Crystal, Space group, System, experimental value, Functional, Remark, Computed direct band gap [eV]
ordered Mg0.5Cd0.25Zn0.25O, P3m1, -, -, HSE06@PBE, -, 2.417
KZnP (potassium zinc phosphide), P6_3/mmc, (0001)-plane biaxial strain: +2%, -, GW (G0W0@PBEsol), -, 1.356
Hf3ZrO8, Amm2, -1.6% uniaxial strain along [100], -, HSE06@PBE, -, 6.444
P2Se3, -, "sheet, -1% uniaxial strain in its plane, at right angles to a shortest lattice vector", -, HSEsol, -, 2.889
ordered Cd0.2Zn0.8S0.8Te0.1Se0.1, Pm, -1.5% strain applied along the [100] axis, -, HSE06@PBE, -, 1.630
Ga6P3As2Sb, Cm, +1% biaxial strain in the (010) plane, -, PBE0@PBE, -, 1.536
rock-salt SnS, Fm-3m, -, "SnS (α, orthorhombic): smallest direct gap 1.3 eV", RPBE, "doubtful: the k-points may have missed a band edge, or a crossing of bands", 0.483
MgZn3S3Se, Pm, -, -, HSE06@PBE, -, 2.944
antifluorite K2Se, -, "(001) biaxial strain, ε∥ = +3%, ε⊥ = 0", -, GGA-PBEsol, -, 2.067
NaLiTaNbO6, R3, +3.6% biaxial strain in the (0001) plane, -, HSE06@PBE, -, 4.880
Rb4PtPdF12 (rubidium platinum palladium fluoride), R-3m, with the lattice vectors of Cs4PtPdF12, -, SCAN, -, 2.173
SiGe, P3m1, -, -, HSE, -, 1.381